Calculated properties

wurtzite-type AlN with scandium on 33.3% of the cation sites, segregated to every second (0001) plane, Al32Sc16N48 periodic cell, no epitaxial constraint, relaxed lattice | r2SCAN+rVV10 | mean Born effective charge of scandium at right angles to the c axis 3.11 e | average Born effective charge of Sc along the c axis 3.09 e | mean Born effective charge of aluminum at right angles to the c axis 2.62 e | average Born effective charge of Al along the c axis 2.75 e | mean Born effective charge of nitrogen at right angles to the c axis -2.78 e | average Born effective charge of N along the c axis -2.86 e
monoclinic HfO2, space group P21/c, with Sc on 3.12% and Nb on 3.12% of cation sites, zero pressure, one Hf30ScNbO64 SQS | r2SCAN+rVV10 | average Z*_Born(Sc) 3.98 e | average Z*_Born(Hf) 5.15 e | average Z*_Born(Nb) 6.11 e | average Z*_Born(O) -2.57 e
monoclinic Hf0.5Zr0.5O2, space group P21/c, with Sc on 6.25% and Ta on 6.25% of cation sites, zero pressure, one Hf14Zr14Sc2Ta2O64 SQS | r2SCAN+rVV10 | average Z*_Born(Sc) 3.99 e | average Z*_Born(Hf) 5.19 e | average Z*_Born(Zr) 5.27 e | average Z*_Born(Ta) 6.27 e | average Z*_Born(O) -2.61 e
P42/nmc-phase ZrO2 whose cation sites are 6.25% Sc and whose O sites are 1.56% vacant, the vacancies compensating the dopant, Zr30Sc2O63 SQS supercell, one configuration, matched to the polar phase's (001) plane at -3% biaxial strain, own lowest-energy orientation | r2SCAN+rVV10 | average Z*_Born(Sc) 3.99 e | average Z*_Born(Zr) 5.43 e | average Z*_Born(O) -2.71 e
monoclinic (P21/c) ZrO2 with Sc on 3.12% of the cation sites and V on 3.12% of the cation sites, stress-free, one quasi-random Zr30ScVO64 cell | r2SCAN+rVV10 | average Z*_Born(Sc) 4.04 e | average Z*_Born(Zr) 5.32 e | average Z*_Born(V) 5.61 e | average Z*_Born(O) -2.65 e
P42/nmc-phase Hf0.5Zr0.5O2 whose cation sites are 12.5% Sc and whose O sites are 3.12% vacant, the vacancies compensating the dopant, Hf14Zr14Sc4O62 SQS supercell, one configuration, matched to the polar phase's (001) plane at -2% biaxial strain, own lowest-energy orientation | r2SCAN+rVV10 | average Z*_Born(Sc) 3.92 e | average Z*_Born(Hf) 5.27 e | average Z*_Born(Zr) 5.37 e | average Z*_Born(O) -2.66 e
tetragonal polymorph of ZrO2 (P42/nmc) with 3.12% of its cation sites taken by Sc and 3.12% by Nb, zero pressure, one Zr30ScNbO64 SQS | r2SCAN+rVV10 | average Z*_Born(Sc) 4.10 e | average Z*_Born(Zr) 5.46 e | average Z*_Born(Nb) 6.14 e | average Z*_Born(O) -2.72 e
Hf0.5Zr0.5O2 in the tetragonal P42/nmc structure with Sc replacing 6.25% of the cations and F replacing 3.12% of the anions, zero pressure, one Hf15Zr15Sc2O62F2 SQS | r2SCAN+rVV10 (remark: the cell is held, and may deform if free) | average Z*_Born(Sc) 3.95 e | average Z*_Born(Hf) 5.28 e | average Z*_Born(Zr) 5.37 e | average Z*_Born(O) -2.65 e | average Z*_Born(F) -1.58 e
P21/c HfO2 co-doped with 3.12% Sc on the cation sublattice and 1.56% F on the anion sublattice, zero pressure, one Hf31ScO63F SQS | r2SCAN+rVV10 | average Z*_Born(Sc) 3.94 e | average Z*_Born(Hf) 5.12 e | average Z*_Born(O) -2.56 e | average Z*_Born(F) -1.51 e
wurtzite-type GaN with scandium on 33.3% of the cation sites, segregated to every second (0001) plane, Ga32Sc16N48 periodic cell, no epitaxial constraint, relaxed lattice | r2SCAN+rVV10 | mean Born effective charge of scandium at right angles to the c axis 3.11 e | average Born effective charge of Sc along the c axis 3.21 e | mean Born effective charge of gallium at right angles to the c axis 2.72 e | average Born effective charge of Ga along the c axis 2.79 e | mean Born effective charge of nitrogen at right angles to the c axis -2.85 e | average Born effective charge of N along the c axis -2.93 e
tetragonal (P42/nmc) ZrO2 doped with Sc on 6.25% of the cation sites, with compensating vacancies on 1.56% and uncompensated vacancies on 3.12% of the O sites, zero pressure, one Zr30Sc2O61 SQS | r2SCAN+rVV10 | average Z*_Born(Sc) 4.02 e | average Z*_Born(Zr) 5.31 e | average Z*_Born(O) -2.74 e
polar orthorhombic HfO2 (space group 29) with cation-site Sc at 6.25% and compensating O vacancies on 1.56% of the O sublattice, (001) film, +3% biaxial strain, one Hf30Sc2O63 SQS | r2SCAN+rVV10 | average Z*_Born(Sc) 3.89 e | average Z*_Born(Hf) 5.17 e | average Z*_Born(O) -2.58 e
tetragonal polymorph of Hf0.5Zr0.5O2 (P42/nmc) with 12.5% of its cation sites taken by Sc and 12.5% by Nb, zero pressure, one Hf12Zr12Sc4Nb4O64 SQS | r2SCAN+rVV10 | average Z*_Born(Sc) 4.07 e | average Z*_Born(Hf) 5.35 e | average Z*_Born(Zr) 5.44 e | average Z*_Born(Nb) 6.10 e | average Z*_Born(O) -2.66 e
tetragonal polymorph of ZrO2 (P42/nmc) with 9.38% of its cation sites taken by Sc and 9.38% by V, zero pressure, one Zr26Sc3V3O64 SQS | r2SCAN+rVV10 (remark: the cell is held, and may deform if free) | average Z*_Born(Sc) 4.15 e | average Z*_Born(Zr) 5.49 e | average Z*_Born(V) 4.99 e | average Z*_Born(O) -2.66 e
baddeleyite-type (P21/c) HfO2 with Sc substituting 6.25% of the cations, dopant-compensating vacancies on 1.56% of the O sites and additional uncompensated vacancies on 1.56% of the O sites, zero pressure, one Hf30Sc2O62 SQS | r2SCAN+rVV10 | average Z*_Born(Sc) 3.98 e | average Z*_Born(Hf) 5.05 e | average Z*_Born(O) -2.57 e
P21/c monoclinic phase of HfO2 with Sc dopants at 12.5% of cation sites and charge-neutralizing O vacancies at 3.12% of sites, Hf28Sc4O62 SQS supercell, one configuration, matched to the polar phase's (001) plane at +2% biaxial strain, own lowest-energy orientation | r2SCAN+rVV10 | average Z*_Born(Sc) 3.86 e | average Z*_Born(Hf) 5.07 e | average Z*_Born(O) -2.54 e
monoclinic ZrO2, space group P21/c, with Sc on 3.12% and Ta on 3.12% of cation sites, zero pressure, one Zr30ScTaO64 SQS | r2SCAN+rVV10 | average Z*_Born(Sc) 4.03 e | average Z*_Born(Zr) 5.31 e | average Z*_Born(Ta) 6.28 e | average Z*_Born(O) -2.65 e
monoclinic (P21/c) ZrO2 with Sc on 18.8% of the cation sites and compensating vacancies on 4.69% of the O sites, stress-free, one quasi-random Zr26Sc6O61 cell | r2SCAN+rVV10 | average Z*_Born(Sc) 3.91 e | average Z*_Born(Zr) 5.18 e | average Z*_Born(O) -2.59 e
polar orthorhombic (Pca21) Hf0.5Zr0.5O2 with Sc on 12.5% of the cation sites and Ta on 12.5% of the cation sites, zero pressure, one Hf12Zr12Sc4Ta4O64 SQS | r2SCAN+rVV10 | average Z*_Born(Sc) 4.03 e | average Z*_Born(Hf) 5.27 e | average Z*_Born(Zr) 5.36 e | average Z*_Born(Ta) 6.26 e | average Z*_Born(O) -2.64 e
polar orthorhombic (Pca21) ZrO2 with Sc on 6.25% of the cation sites and Nb on 6.25% of the cation sites, zero pressure, one Zr28Sc2Nb2O64 SQS | r2SCAN+rVV10 | average Z*_Born(Sc) 4.07 e | average Z*_Born(Zr) 5.39 e | average Z*_Born(Nb) 6.25 e | average Z*_Born(O) -2.68 e
monoclinic (P21/c) ZrO2 with Sc on 6.25% of the cation sites and F on 3.12% of the anion sites, stress-free, one quasi-random Zr30Sc2O62F2 cell | r2SCAN+rVV10 | average Z*_Born(Sc) 3.97 e | average Z*_Born(Zr) 5.27 e | average Z*_Born(O) -2.63 e | average Z*_Born(F) -1.52 e
P21/c ZrO2 co-doped with 12.5% Sc on the cation sublattice and 6.25% F on the anion sublattice, zero pressure, one Zr28Sc4O60F4 SQS | r2SCAN+rVV10 | average Z*_Born(Sc) 3.95 e | average Z*_Born(Zr) 5.24 e | average Z*_Born(O) -2.61 e | average Z*_Born(F) -1.52 e